At the r2SCAN meta-GGA level, the (001) facet of MgZr$_{4}$N$_{5}$ (I4/m) shows a WF of 2.02 eV. According to HSE06 hybrid DFT, Ba$_{18}$Y$_{11}$Mo$_{6}$SbO$_{54}$ (P$\bar{1}$) has a calculated SOC-corrected band gap of 1.04 eV. At the r2SCAN, without spin-orbit coupling, over all directions level, celestine (SrSO$_{4}$) (Pnma) shows a CBM effective mass of 0.50 m_0. At the r2SCAN meta-GGA level, the (21$\bar{3}$1) facet of LiAsO$_{3}$ (R3c) (remark: may be polar) shows a surface energy of 0.92 J/m2.